Within ωB97X-D3(BJ), the gas-phase reaction HfCpCl3 + cyclo[OSiH2OSiH2OSiH2] → Hf(OSiH2OSiH2OSiH2(cyclo[CHCHCHCHCH]))Cl3 (second reactant: a molecular model of a siloxane ring of three Si; surface modeled: silica) (remark: the new group bends back onto the metal, which a surface may not allow) is found to have an entropy of reaction at 298 K and 1 bar of -173.6 J/(mol K) and a ΔZPE_rxn of -0.3 kJ mol⁻¹.

Within ωB97X-D3(BJ), the gas-phase abstraction SiCl(CH3)3 + SiH3 → Si(CH3)3 + SiH3Cl is found to have an entropy of reaction at 298 K and 1 bar of 8.6 J/(mol K) and a ΔZPE_rxn of 5.9 kJ mol⁻¹.

the gas-phase oxidative addition Ru(CH3)Cp(CO) + NH3 → RuH(CH3)(NH2)Cp(CO) was studied in ωB97X-D3(BJ) (remark: a species has a lower, rearranged form), where its entropy of reaction at 298 K and 1 bar equals -163.0 J/(mol K) and its ΔZPE_rxn equals 8.3 kJ mol⁻¹.

Within ωB97X-D3(BJ), the gas-phase abstraction Rh(Me-amd)(CO)2 + H → Rh(CH3NC(CH2)NCH3)(CO)2 + H2 (Me-amd: N,N'-dimethylacetamidinate) is found to have an entropy of reaction at 298 K and 1 bar of 8.3 J/(mol K) and a ΔZPE_rxn of -9.3 kJ mol⁻¹.

Within ωB97X-D3(BJ), the gas-phase reaction SiCl(CH3)3 + Si(OH)(OSiH3)3 → Si(OH)(CH3)3 + SiCl(OSiH3)3 (second reactant: a molecular model of a lone silanol; surface modeled: silica) is found to have an entropy of reaction at 298 K and 1 bar of 13.6 J/(mol K) and a ΔZPE_rxn of -1.6 kJ mol⁻¹.

the gas-phase reaction HfCpCl3 + Si(O)(OSiH3)2 → Hf(OSi(OSiH3)2(cyclo[CHCHCHCHCH]))Cl3 (second reactant: a molecular model of a silanone, which is an Si=O; surface modeled: silica) was studied in ωB97X-D3(BJ) (remark: the new group bends back onto the metal, which a surface may not allow), where its entropy of reaction at 298 K and 1 bar equals -198.6 J/(mol K) and its ΔZPE_rxn equals 3.2 kJ mol⁻¹.

Within ωB97X-D3(BJ), the gas-phase protolysis MoCp(CO)2(NO) + HI → MoI(CO)2(NO) + CpH is found to have an entropy of reaction at 298 K and 1 bar of 35.8 J/(mol K) and a ΔZPE_rxn of 8.4 kJ mol⁻¹.

Within ωB97X-D3(BJ), the gas-phase reaction MoOF4 + SiH3OSiOSiH3 → MoO(SiF(OSiH3)2)F3 (second reactant: a molecular model of a twofold Si, which is a silylene; surface modeled: silica) is found to have an entropy of reaction at 298 K and 1 bar of -164.4 J/(mol K) and a ΔZPE_rxn of 6.9 kJ mol⁻¹.

the gas-phase reaction Hf(CH3)2Cp2 + SiH(OSiH3)3 → Hf(Si(OSiH3)3)(CH3)Cp2 + CH4 (second reactant: a molecular model of a hydride; surface modeled: silica) was studied in ωB97X-D3(BJ), where its entropy of reaction at 298 K and 1 bar equals -46.4 J/(mol K) and its ΔZPE_rxn equals 2.7 kJ mol⁻¹.

Within ωB97X-D3(BJ), the vapor-phase reaction of (acetylacetonato)(1,5-cyclooctadiene)iridium with H₂ yielding IrH₂(acac)(cod) (acac: acetylacetonate, cod: 1,5-cyclooctadiene) is found to have an entropy of reaction at 298 K and 1 bar of -114.7 J/(mol K) and a ΔZPE_rxn of 22.8 kJ mol⁻¹.

Within ωB97X-D3(BJ), the gas-phase abstraction Al(CH3)2Cl + CH3 → Al(CH3)2 + CH3Cl is found to have an entropy of reaction at 298 K and 1 bar of 0.5 J/(mol K) and a ΔZPE_rxn of 14.8 kJ mol⁻¹.

gas-phase ligand exchange between Ta(CH₃)₃Cl₂ and Si₂H₆ to form TaH(CH₃)₃Cl and SiH₃SiH₂Cl was studied in ωB97X-D3(BJ), where its entropy of reaction at 298 K and 1 bar equals 22.6 J/(mol K) and its ΔZPE_rxn equals 1.1 kJ mol⁻¹.

the gas-phase ligand exchange Ti(N(CH3)2)4 + BH3 → TiH(N(CH3)2)3 + BH2N(CH3)2 was studied in ωB97X-D3(BJ), where its entropy of reaction at 298 K and 1 bar equals 7.7 J/(mol K) and its ΔZPE_rxn equals 11.0 kJ mol⁻¹.

Within ωB97X-D3(BJ), gas-phase ligand exchange between MoF₆ and TiCl₄ to form MoClF₅ and TiCl₃F is found to have an entropy of reaction at 298 K and 1 bar of 26.3 J/(mol K) and a ΔZPE_rxn of -0.5 kJ mol⁻¹.

Within ωB97X-D3(BJ), gas-phase silyl group transfer between MoO₂Br₂ and Si₂H₆ producing MoO₂(SiH₃)Br and SiH₃Br (remark: a species has a lower, rearranged form) is found to have an entropy of reaction at 298 K and 1 bar of 15.2 J/(mol K) and a ΔZPE_rxn of 0.8 kJ mol⁻¹.

Within ωB97X-D3(BJ), the gas-phase ligand exchange MoOF4 + BH3 → MoH(O)F3 + BH2F is found to have an entropy of reaction at 298 K and 1 bar of 29.4 J/(mol K) and a ΔZPE_rxn of 4.3 kJ mol⁻¹.

Within ωB97X-D3(BJ), the gas-phase ligand exchange Rh(MeCp)(chd) + AlH3 → RhH(chd) + AlH2(MeCp) (chd: 1,3-cyclohexadiene) is found to have an entropy of reaction at 298 K and 1 bar of 56.1 J/(mol K) and a ΔZPE_rxn of 2.8 kJ mol⁻¹.

the bimolecular oxidative-addition reaction between RhCl(CO)(g) and SiH₄(g) producing RhH(SiH₃)Cl(CO)(g) was studied in ωB97X-D3(BJ), where its entropy of reaction at 298 K and 1 bar equals -130.8 J/(mol K) and its ΔZPE_rxn equals 8.9 kJ mol⁻¹.

the bimolecular oxidative-addition reaction between Rh(CH₂CHCH₂)(CO)₂(g) and Si₂H₆(g) producing Rh(CH₂CHCH₂)(SiH₃)₂(CO)₂(g) was studied in ωB97X-D3(BJ), where its entropy of reaction at 298 K and 1 bar equals -175.2 J/(mol K) and its ΔZPE_rxn equals 11.4 kJ mol⁻¹.

the vapor-phase conversion of SiF₄ and CH₃ into SiF₃ and CH₃F by an abstraction mechanism was studied in ωB97X-D3(BJ), where its entropy of reaction at 298 K and 1 bar equals 26.5 J/(mol K) and its ΔZPE_rxn equals 14.8 kJ mol⁻¹.

the gas-phase reaction MoCl5 + Si(OH)2(OSiH3)2 → Mo(OSi(OH)(OSiH3)2)Cl4 + HCl (second reactant: a molecular model of a geminal silanol; surface modeled: silica) was studied in ωB97X-D3(BJ), where its entropy of reaction at 298 K and 1 bar equals -56.8 J/(mol K) and its ΔZPE_rxn equals -7.7 kJ mol⁻¹.

the homogeneous gas reaction of WOCl₄ with CO yielding WCl₄ and CO₂ by transfer of an oxygen atom was studied in ωB97X-D3(BJ), where its entropy of reaction at 298 K and 1 bar equals 12.1 J/(mol K) and its ΔZPE_rxn equals 6.2 kJ mol⁻¹.

the gas-phase protolysis RhCl3 + N2H4 → Rh(NH2NH)Cl2 + HCl was studied in ωB97X-D3(BJ) (remark: a ground state's spin is unsure), where its entropy of reaction at 298 K and 1 bar equals -26.3 J/(mol K) and its ΔZPE_rxn equals -6.3 kJ mol⁻¹.

Within ωB97X-D3(BJ), the gas-phase reaction MoO2Br2 + SiH(OSiH3)3 → MoH(O)(OSi(OSiH3)3)Br2 (second reactant: a molecular model of a hydride; surface modeled: silica) is found to have an entropy of reaction at 298 K and 1 bar of -193.0 J/(mol K) and a ΔZPE_rxn of 5.1 kJ mol⁻¹.